Simulation summary

W-site Cl at the symmetric tilt grain boundary with (103) boundary plane and [010] tilt axis in C11b WSi<sub>2</sub> (W-site substitution, d = 0.2 Å from the GB plane, GB area per solute 1.00 nm²) was studied in DFT-r2SCAN (remark: not checked against measurements), where its ΔE<sub>seg</sub> from a substitutional site in bulk WSi<sub>2</sub> (negative = attractive) equals -0.36 eV.